Formula; Space group; Functional; Computed direct–fundamental quasiparticle gap difference (G₀W₀, electron–hole interaction neglected) [eV]
Sc4Ti3O12; P-1, #2; G0W0@r²SCAN; 0.04
inverse spinel Zn2SnO4; Imma; G0W0@r²SCAN; 0.03
Cs4BaI6; R-3c, #167; G0W0@r²SCAN; 0.00
CdBeO2; I-42d; G0W0@r²SCAN; 0.11